gaseous MoPhCl5⁻, doublet, anion of: pentachloro(phenyl)molybdenum / ωB97X-D3(BJ) / Mo-C distance (center to ligand): 2.165 Å / shortest Mo-Cl distance (center to ligand): 2.287 Å / longest Mo-Cl distance (center to ligand): 2.352 Å / smallest C-Mo-Cl angle: 77 degrees / largest C-Mo-Cl angle: 161 degrees / smallest Cl-Mo-Cl angle: 84 degrees
gaseous MoMeCl4⁻, triplet, anion of: tetrachloro(methyl)molybdenum / ωB97X-D3(BJ) / Mo-C distance: 2.080 Å / shortest Mo-Cl distance (center to ligand): 2.282 Å / longest Mo-Cl distance (center to ligand): 2.393 Å / smallest C-Mo-Cl angle: 88 degrees / largest C-Mo-Cl angle: 117 degrees / smallest Cl-Mo-Cl angle: 91 degrees
gaseous MoMe3, name: trimethylmolybdenum / ωB97X-D3(BJ) / Mo-C distance (center to ligand): 2.097 Å / C-Mo-C angle: 114 degrees
intermediate of the gas-phase ligand exchange MoCp(CO)2(NO) + AlH3 → MoH(CO)2(NO) + AlH2Cp, singlet, with both the old and the new bonds / ωB97X-D3(BJ) / Mo-C distance (bond that the reaction breaks): 2.59 Å / Mo-C Mayer bond order (bond that the reaction breaks): 0.58 / Al-H distance (bond that the reaction breaks): 1.72 Å / Al-H Mayer bond order (bond that the reaction breaks): 0.55 / Mo-H distance (bond that the reaction forms): 1.90 Å / Mo-H Mayer bond order (bond that the reaction forms): 0.38
reactant complex of the gas-phase reaction MoH2Cp2 + Si(OH)(NH2)3 → MoH2(OSi(NH2)3)Cp + CpH, singlet; second reactant: a molecular model of a silanol on nitride; surface modeled: silicon nitride / ωB97X-D3(BJ) / Mo-C distance (bond that the reaction breaks): 2.23 Å / Mo-C Mayer bond order (bond that the reaction breaks): 2.46 / H-O distance (bond that the reaction breaks): 0.97 Å / H-O Mayer bond order (bond that the reaction breaks): 0.87 / Mo-O distance (bond that the reaction forms): 3.67 Å / Mo-O Mayer bond order (bond that the reaction forms): 0.00
the transition state of the gas-phase reaction Mo(MeCp)(CO)2(NO) + C6H5OH → Mo(OC6H5)(CO)2(NO) + MeCpH, singlet path; second reactant: a molecular model of a phenolic hydroxyl; surface modeled: an oxidised carbon mask, or a resist; MeCpH: 1-methylcyclopentadiene / ωB97X-D3(BJ) / Mo-C distance (breaking bond): 2.47 Å / Mo-C Mayer bond order (breaking bond): 0.89 / H-O distance (breaking bond): 1.29 Å / H-O Mayer bond order (breaking bond): 0.31 / Mo-O distance (forming bond): 2.13 Å / Mo-O Mayer bond order (forming bond): 0.37
gaseous MoMeF4⁻, triplet, anion of: tetrafluoro(methyl)molybdenum / ωB97X-D3(BJ) / Mo-C distance: 2.100 Å / Mo-F distance (center to ligand): 1.930 Å / smallest C-Mo-F angle: 94 degrees / largest C-Mo-F angle: 96 degrees / smallest F-Mo-F angle: 89 degrees / largest F-Mo-F angle: 170 degrees
product complex of the gas-phase protolysis MoCp(CO)2(NO) + CH3OH → Mo(CH3O)(CO)2(NO) + CpH, singlet / ωB97X-D3(BJ) / Mo-C distance (bond that the reaction breaks): 2.49 Å / Mo-C Mayer bond order (bond that the reaction breaks): 0.74 / H-O distance (bond that the reaction breaks): 4.93 Å / H-O Mayer bond order (bond that the reaction breaks): 0.00 / Mo-O distance (bond that the reaction forms): 1.96 Å / Mo-O Mayer bond order (bond that the reaction forms): 0.71
gaseous Mo(CF3)F5⁻, doublet, anion of: pentafluoro(trifluoromethyl)molybdenum / ωB97X-D3(BJ) / Mo-C distance: 2.227 Å / shortest Mo-F distance (center to ligand): 1.837 Å / longest Mo-F distance (center to ligand): 1.915 Å / smallest C-Mo-F angle: 78 degrees / largest C-Mo-F angle: 166 degrees / smallest F-Mo-F angle: 87 degrees
gaseous MoMeCl5, name: pentachloro(methyl)molybdenum / ωB97X-D3(BJ) / Mo-C distance: 2.142 Å / shortest Mo-Cl distance (center to ligand): 2.234 Å / longest Mo-Cl distance (center to ligand): 2.375 Å / smallest C-Mo-Cl angle: 72 degrees / largest C-Mo-Cl angle: 150 degrees / smallest Cl-Mo-Cl angle: 78 degrees
gaseous Mo(CO)2(PMe3)⁻, doublet, anion of: dicarbonyl(trimethylphosphine)molybdenum / ωB97X-D3(BJ) / Mo-C distance (center to ligand): 1.880 Å / Mo-P distance: 2.289 Å / C-Mo-C angle: 86 degrees / C-Mo-P angle: 84 degrees
reactant complex of the gas-phase protolysis MoH2Cp2 + HCl → MoH2CpCl + CpH, singlet / ωB97X-D3(BJ) / Mo-C distance (bond that the reaction breaks): 2.23 Å / Mo-C Mayer bond order (bond that the reaction breaks): 2.45 / H-Cl distance (bond that the reaction breaks): 1.32 Å / H-Cl Mayer bond order (bond that the reaction breaks): 0.88 / Mo-Cl distance (bond that the reaction forms): 3.91 Å / Mo-Cl Mayer bond order (bond that the reaction forms): 0.04
gaseous Mo(CF3)F5⁺, doublet, rearranged, cation of: pentafluoro(trifluoromethyl)molybdenum / ωB97X-D3(BJ) / Mo-C distance: 3.428 Å / shortest Mo-F distance: 1.768 Å
gaseous Mo(CO)(CNMe)⁻, doublet, anion of: carbonyl(methyl isocyanide)molybdenum / ωB97X-D3(BJ) / Mo-C distance (center to ligand): 1.852 Å / C-Mo-C angle: 86 degrees
the transition state of the gas-phase ligand exchange Mo(CH2CHCH2)Cp(CO)2 + BH3 → MoHCp(CO)2 + BH2CH2CHCH2, singlet path, step 1 of 2 / ωB97X-D3(BJ) / Mo-C distance (bond that the reaction breaks): 2.23 Å / Mo-C Mayer bond order (bond that the reaction breaks): 1.52 / B-H distance (bond that the reaction breaks): 1.21 Å / B-H Mayer bond order (bond that the reaction breaks): 0.84 / Mo-H distance (bond that the reaction forms): 2.59 Å / Mo-H Mayer bond order (bond that the reaction forms): 0.12
the gas-phase ligand exchange MoO2Cl2 + Al(CH3)3 → MoO2(CH3)Cl + Al(CH3)2Cl / ωB97X-D3(BJ) / Mo-C distance (new bond in the first product): 2.09 Å / Mo-C Mayer bond order (new bond in the first product): 1.06 / Hirshfeld charge on the Mo in the first product: 0.89 e / Al-Cl distance (new bond in the second product): 2.11 Å / Al-Cl Mayer bond order (new bond in the second product): 1.14 / Hirshfeld charge on the Al in the second product: 0.58 e
gaseous Mo(CO)3 / PBE0-D3(BJ) / Mo-C distance (centre to ligand): 1.895 Å / intrinsic atomic orbital charge on the central Mo: 0.23 e / Bader charge on the central Mo: 1.05 e
transition state of the gas-phase ligand exchange MoH2Cp2 + AlH3 → MoH3Cp + AlH2Cp, triplet path / ωB97X-D3(BJ) / Mo-C distance (breaking bond): 2.26 Å / Mo-C Mayer bond order (breaking bond): 1.33 / Al-H distance (breaking bond): 1.79 Å / Al-H Mayer bond order (breaking bond): 0.39 / Mo-H distance (forming bond): 1.76 Å / Mo-H Mayer bond order (forming bond): 0.57
gaseous MoMeCl2⁻, quintet, anion of: dichloro(methyl)molybdenum / ωB97X-D3(BJ) / Mo-C distance: 2.144 Å / Mo-Cl distance (center to ligand): 2.422 Å / smallest C-Mo-Cl angle: 100 degrees / largest C-Mo-Cl angle: 102 degrees / Cl-Mo-Cl angle: 158 degrees
gaseous MoPhF5⁻, doublet, anion of: pentafluoro(phenyl)molybdenum / ωB97X-D3(BJ) / Mo-C distance (center to ligand): 2.161 Å / shortest Mo-F distance (center to ligand): 1.844 Å / longest Mo-F distance (center to ligand): 1.941 Å / smallest C-Mo-F angle: 83 degrees / largest C-Mo-F angle: 170 degrees / smallest F-Mo-F angle: 87 degrees
transition state of the gas-phase ligand exchange Mo(CH2CHCH2)Cp(CO)2 + AlCl3 → Mo(CH2CHCH2)Cl(CO)2 + AlCpCl2, singlet path, step 1 of 2 / ωB97X-D3(BJ) / Mo-C distance (bond that the reaction breaks): 2.37 Å / Mo-C Mayer bond order (bond that the reaction breaks): 1.38 / Al-Cl distance (bond that the reaction breaks): 2.18 Å / Al-Cl Mayer bond order (bond that the reaction breaks): 0.81 / Mo-Cl distance (bond that the reaction forms): 2.75 Å / Mo-Cl Mayer bond order (bond that the reaction forms): 0.44
gaseous Mo(CO)2(N2), name: dicarbonyl(dinitrogen)molybdenum / ωB97X-D3(BJ) / Mo-C distance (center to ligand): 1.897 Å / Mo-N distance (center to ligand): 1.991 Å / C-Mo-C angle: 85 degrees / smallest C-Mo-N angle: 90 degrees / largest C-Mo-N angle: 91 degrees
gaseous MoMeCl5⁻, doublet, anion of: pentachloro(methyl)molybdenum / ωB97X-D3(BJ) / Mo-C distance: 2.130 Å / shortest Mo-Cl distance (center to ligand): 2.284 Å / longest Mo-Cl distance (center to ligand): 2.454 Å / smallest C-Mo-Cl angle: 74 degrees / largest C-Mo-Cl angle: 153 degrees / smallest Cl-Mo-Cl angle: 79 degrees
reactant complex of the gas-phase ligand exchange MoHCp(CO)3 + AlH3 → MoH2(CO)3 + AlH2Cp, singlet / ωB97X-D3(BJ) / Mo-C distance (bond that the reaction breaks): 2.29 Å / Mo-C Mayer bond order (bond that the reaction breaks): 2.18 / Al-H distance (bond that the reaction breaks): 1.60 Å / Al-H Mayer bond order (bond that the reaction breaks): 0.94 / Mo-H distance (bond that the reaction forms): 3.54 Å / Mo-H Mayer bond order (bond that the reaction forms): 0.00
the transition state of the gas-phase protolysis Mo(CH2CHCH2)Cp(CO)2 + HI → Mo(CH2CHCH2)I(CO)2 + CpH, singlet path / ωB97X-D3(BJ) / Mo-C distance (breaking bond): 2.27 Å / Mo-C Mayer bond order (breaking bond): 2.19 / H-I distance (breaking bond): 2.25 Å / H-I Mayer bond order (breaking bond): 0.41 / Mo-I distance (forming bond): 4.06 Å / Mo-I Mayer bond order (forming bond): 0.07
gaseous MoMeF5 / PBE0-D3(BJ) / Mo-C distance (centre to ligand): 2.117 Å / Mo-F distance (centre to ligand): 1.836 Å / intrinsic atomic orbital charge on the central Mo: 2.18 e / Bader charge on the central Mo: 2.94 e
gaseous Mo(CNMe)⁻, quartet, anion of: (methyl isocyanide)molybdenum / ωB97X-D3(BJ) / Mo-C distance (center to ligand): 1.909 Å
gas-phase ligand exchange between MoCl5 and Zn(C2H5)2 to form Mo(C2H5)Cl4 and Zn(C2H5)Cl / ωB97X-D3(BJ) / Mo-C distance (new bond in the first product): 2.11 Å / Mo-C Mayer bond order (new bond in the first product): 1.02 / Hirshfeld charge on the Mo in the first product: 0.64 e / Zn-Cl distance (new bond in the second product): 2.11 Å / Zn-Cl Mayer bond order (new bond in the second product): 1.02 / Hirshfeld charge on the Zn in the second product: 0.50 e
gaseous MoPhCl5, name: pentachloro(phenyl)molybdenum / ωB97X-D3(BJ) / Mo-C distance (center to ligand): 2.140 Å / shortest Mo-Cl distance (center to ligand): 2.259 Å / longest Mo-Cl distance (center to ligand): 2.318 Å / smallest C-Mo-Cl angle: 77 degrees / largest C-Mo-Cl angle: 149 degrees / smallest Cl-Mo-Cl angle: 80 degrees
product complex of the gas-phase silylation Mo(CH2CHCH2)Cp(CO)2 + Si2H6 → Mo(SiH3)Cp(CO)2 + SiH3CH2CHCH2, singlet / ωB97X-D3(BJ) / Mo-C distance (bond that the reaction breaks): 2.31 Å / Mo-C Mayer bond order (bond that the reaction breaks): 1.38 / Si-Si distance (bond that the reaction breaks): 5.85 Å / Si-Si Mayer bond order (bond that the reaction breaks): 0.00 / Mo-Si distance (bond that the reaction forms): 2.54 Å / Mo-Si Mayer bond order (bond that the reaction forms): 0.83
gaseous MoMeF⁻, sextet, anion of: fluoro(methyl)molybdenum / ωB97X-D3(BJ) (remark: a ground state's spin is unsure) / Mo-C distance: 2.268 Å / Mo-F distance: 2.077 Å / C-Mo-F angle: 180 degrees
gaseous Mo(CO), name: carbonylmolybdenum / ωB97X-D3(BJ) / Mo-C distance: 1.933 Å